## two-atom system of uncharged K and Ta in free space, pair energy minus the sum of the isolated-atom energies, lowest state found
scalar-relativistic Hartree-Fock results
remark: not checked against measurements
V(r = 0.3 Å): 7990.9 eV
V(r = 0.35 Å): 5332.9 eV
V(r = 0.4 Å): 3672.8 eV
V(r = 0.45 Å): 2572.3 eV
V(r = 0.5 Å): 1841.2 eV
V(r = 0.6 Å): 1015.9 eV

## a-Si3N4 surface bearing 4.3 NH2 groups and 4.3 NH groups per nm², reaction [C2H3O2]* + Ru(dmpd)2 → dmpd* + [C2H3O2]Ru(dmpd) (Ru(dmpd)2 = bis(2,4-dimethylpentadienyl)ruthenium) at a full inhibitor layer of acetic acid (bound by AcOH + NH2* → C2H3O2* + NH3; 4.3 per nm²), less one molecule per cell,, surface cell area 1.16 nm², p = 10 Pa
transition-state theory on optB88-vdW//r2SCAN+rVV10 results
remark: not checked against measurements; from a constrained structure, not a true saddle; its edge-sharing tetrahedra may be unusually reactive; one patch of a glass that a learned potential made; the slab has a lower form; with estimated vibrations
log10 of the forward rate constant from the adsorbed state (s⁻¹) at 250 °C: -29.8

## a shorted capacitor of wurtzite Al0.67Sc0.33N (0001) between N-ended TaN(111) electrodes, 8 cation planes thick, ordered alloy with zigzag chains of the rarer cation, rock-salt TaN strained to fit the film, abrupt single-domain model
r2SCAN+rVV10 results
remark: not checked against measurements
avg. out-of-plane polar cation–anion offset (bulk): 0.50 Å

## monoclinic ZrO2 [P21/c], Co-for-Zr substitution
r2SCAN meta-GGA results
m_loc(Co), q = +2, PAW-sphere projection: 0.81 μB
m_loc(Co), q = +1, PAW-sphere projection: 1.28 μB
m_loc(Co), q = -1, PAW-sphere projection: 3.02 μB
m_loc(Co), q = -2, PAW-sphere projection: 2.69 μB
m_loc(Co), q = -3, PAW-sphere projection: 2.06 μB

## gaseous SnEt3Cl, name: chlorotriethyltin
ωB97M-V//ωB97X-D3(BJ) results
contribution of tin 5p atomic orbitals to the molecular orbital holding the excess electron in the relaxed anion: 42 %
contribution of tin 5s atomic orbitals to the molecular orbital holding the excess electron in the relaxed anion: 18 %
contribution of carbon 2p atomic orbitals to the molecular orbital holding the excess electron in the relaxed anion: 14 %
contribution of chlorine 3p atomic orbitals to the molecular orbital holding the excess electron in the relaxed anion: 14 %
RMS orbital radius of the additional electron in the relaxed negative ion: 2.2 Å

## indium zinc oxide (amorphous, 1 In per 2 Zn), Zn atom (bonded to 4 O; 3.88 Å from the defect) at an O vacancy (charge +2; the missing O was bonded to 3 In and 2 Zn; nearest metals Zn at 2.2 Å, In at 2.4 Å, In at 2.4 Å, Zn at 2.4 Å and In at 2.6 Å)
r2SCAN meta-GGA results
remark: not checked against measurements; a learned potential made the glass; without the cell's charged background, about 0.2 eV higher per unit of positive charge; with the core hole its sign may differ
Zn 1s binding energy shift in the initial-state approximation, relative to the Zn mean in the pristine film: 0.59 eV
defect-induced initial-state shift in the Zn 1s binding energy of the same atom: 0.07 eV

## H-terminated Ge(100)-(2×1) (one H per dimer atom), etch step (*Ge)2(*GeH)GeH + NH3(g) → (*Ge)(*GeH)GeH(NH2) + *GeH (NH3 breaking the Ge-Ge back bond), 1.28 nm² surface cell
HSE06-D3(BJ)//r2SCAN+rVV10 results
remark: not checked against measurements
pre-reaction adsorption energy (negative = favorable): -0.28 eV
energy change on forming the product from the separated reactants: 1.01 eV

## reduced-density amorphous InGaZnO4 (ρ = 4.75 g cm⁻³), Zn atom (bonded to 4 O; 3.37 Å from the defect) at interstitial H (charge +1; as a hydroxyl; nearest metals In at 2.5 Å, In at 2.6 Å, In at 2.7 Å, Zn at 2.9 Å and Ga at 3.2 Å)
r2SCAN meta-GGA results
remark: not checked against measurements; a learned potential made the glass; without the cell's charged background, about 0.2 eV higher per unit of positive charge; with the core hole its sign may differ
Zn 1s binding energy shift in the initial-state approximation, relative to the Zn mean in the pristine film: 0.13 eV
defect-induced initial-state shift in the Zn 1s binding energy of the same atom: 0.06 eV

## t-phase ZrO2 (P42/nmc) with 6.25% B (cation-site basis) and 1.56% compensating O vacancies (O-site basis), relaxed lattice parameters and positions (zero stress), one Zr30B2O63 SQS, no configurational averaging
r2SCAN meta-GGA results
remark: not checked against measurements; the tetragonal cell is distorted, and is tetragonal only on average
smallest pseudocubic lattice constant: 5.107 Å
intermediate pseudocubic lattice constant: 5.107 Å
pseudocubic long-axis length: 5.190 Å

## Pt(111) (clean surface), HfCl4 adsorbed on a full inhibitor layer of butanethiol (bound by BuSH → C4H9S* + ½ H2; 5.4 per nm²), surface cell area 1.67 nm², p = 10 Pa
transition-state theory on optB88-vdW//r2SCAN+rVV10 results
remark: not checked against measurements; with estimated vibrations
log₁₀ of the equilibrium fractional surface coverage of the undissociated molecule at 250 °C, reactions excluded: -8.6

## gas-phase dissociative ionization e⁻ + Ta(OMe)4 → Ta(OMe)3⁺ + OCH3 + 2 e⁻
PBE0-D3(BJ)//ωB97X-D3(BJ) results
remark: not checked against measurements
0 K thermochemical limit for the reaction: 9.39 eV

## amorphous In-Ga-Zn oxide (In:Ga:Zn = 5:1:6), In atom (neighbours O at 2.05, 2.08, 2.12, 2.25 and 2.47 Å; nearest metal Zn at 2.94 Å; 6.4 Å from the defect) at an O vacancy holding one H (charge 0; as H on metal; the missing O was bonded to 3 In and 1 Zn; nearest metals Zn at 1.9 Å, In at 2.5 Å, Zn at 2.6 Å, In at 2.6 Å and In at 2.8 Å)
r2SCAN meta-GGA results
remark: a learned potential made the glass; the structure isn't a minimum in HSE06; it may ionize in a larger cell; this form is never the stable one in HSE06
spin-up minus spin-down s-electron count in the atomic PAW sphere: 0.004 electrons
α minus β p-electron population in the atom's PAW sphere: 0.000 electrons
d-orbital spin population in the atom's PAW sphere: 0.000 electrons